DFT results

[LAK] YCoSi2 (Cmcm), r2SCAN structure, axes c < a < b: areal ballistic conductance for transport normal to the (001) plane = 0.744 ×10¹⁵ S/m², areal ballistic conductance for transport normal to the (100) plane = 0.621 ×10¹⁵ S/m², areal ballistic conductance for transport normal to the (010) plane = 0.309 ×10¹⁵ S/m², areal ballistic conductance for transport normal to the (110) plane = 0.611 ×10¹⁵ S/m², areal ballistic conductance for transport normal to the (101) plane = 0.692 ×10¹⁵ S/m², areal ballistic conductance for transport normal to the (011) plane = 0.729 ×10¹⁵ S/m²
[DFT-PBEsol] L12 zirconium trialuminide, after r2SCAN structural relaxation: areal ballistic conductance for transport normal to the (001) plane = 0.787 ×10¹⁵ S/m², areal ballistic conductance for transport normal to the (110) plane = 0.785 ×10¹⁵ S/m², areal ballistic conductance for transport normal to the (111) plane = 0.778 ×10¹⁵ S/m²
[r²SCAN+SOC] InHfCu2 (#225), after r2SCAN structural relaxation: areal ballistic conductance for transport normal to the (001) plane = 0.558 ×10¹⁵ S/m², areal ballistic conductance for transport normal to the (110) plane = 0.591 ×10¹⁵ S/m², areal ballistic conductance for transport normal to the (111) plane = 0.631 ×10¹⁵ S/m²
[RPBE] δ-TaN (Fm-3m) (remark: not checked against measurements; the lattice has imaginary phonons at 295 K in one or more functionals): areal ballistic conductance for transport normal to the (001) plane = 1.45 ×10¹⁵ S/m², areal ballistic conductance for transport normal to the (110) plane = 1.61 ×10¹⁵ S/m², areal ballistic conductance for transport normal to the (111) plane = 1.65 ×10¹⁵ S/m², mean ballistic G/A, averaged over all planes = 1.59 ×10¹⁵ S/m²
[LAK] Ga8Ag3Y3 (#71), structure optimized with r2SCAN, axes chosen so that c > b > a: areal ballistic conductance for transport normal to the (111) plane = 0.243 ×10¹⁵ S/m²
[r²SCAN (VASP)] B2 nickel monoaluminide (remark: not checked against measurements): areal ballistic conductance for transport normal to the (001) plane = 0.985 ×10¹⁵ S/m², areal ballistic conductance for transport normal to the (110) plane = 1.03 ×10¹⁵ S/m², areal ballistic conductance for transport normal to the (111) plane = 1.08 ×10¹⁵ S/m², mean ballistic G/A, averaged over all planes = 1.03 ×10¹⁵ S/m²
[r²SCAN+SOC] pararammelsbergite (nickel diarsenide), structure optimized with r2SCAN, axes chosen so that c > b > a: areal ballistic conductance for transport normal to the (111) plane = 0.128 ×10¹⁵ S/m²
[LAK] InLi (#227), after r2SCAN structural relaxation (remark: the lattice has imaginary phonons at 295 K in one or more functionals): areal ballistic conductance for transport normal to the (001) plane = 0.172 ×10¹⁵ S/m², areal ballistic conductance for transport normal to the (110) plane = 0.173 ×10¹⁵ S/m², areal ballistic conductance for transport normal to the (111) plane = 0.170 ×10¹⁵ S/m²
[DFT-PBEsol] orthorhombic copper germanium selenide, DFT-r2SCAN optimised structure, a_0 < c_0 < b_0 (remark: it has a gap, or nearly one, in some functional, so may be no metal): areal ballistic conductance for transport normal to the (111) plane = 0.0926 ×10¹⁵ S/m²
[TASK] MAX-phase AlTi2N (remark: not checked against measurements): areal ballistic conductance for transport normal to the (0001) plane = 0.476 ×10¹⁵ S/m², areal ballistic conductance for transport normal to the (10-10) plane = 0.534 ×10¹⁵ S/m², areal ballistic conductance for transport normal to the (11-20) plane = 0.536 ×10¹⁵ S/m², areal ballistic conductance for transport normal to the (10-11) plane = 0.548 ×10¹⁵ S/m², mean ballistic G/A, averaged over all planes = 0.551 ×10¹⁵ S/m²
[DFT-HSE06] Ga (Cmcm) (remark: not checked against measurements; the lattice has imaginary phonons at 295 K in one or more functionals): areal ballistic conductance for transport normal to the (111) plane = 1.09 ×10¹⁵ S/m², mean ballistic G/A, averaged over all planes = 1.06 ×10¹⁵ S/m²
[TASK] C14 Ru2Sc (remark: not checked against measurements): areal ballistic conductance for transport normal to the (0001) plane = 0.921 ×10¹⁵ S/m², areal ballistic conductance for transport normal to the (10-10) plane = 0.572 ×10¹⁵ S/m², areal ballistic conductance for transport normal to the (11-20) plane = 0.594 ×10¹⁵ S/m², areal ballistic conductance for transport normal to the (10-11) plane = 0.701 ×10¹⁵ S/m², mean ballistic G/A, averaged over all planes = 0.735 ×10¹⁵ S/m²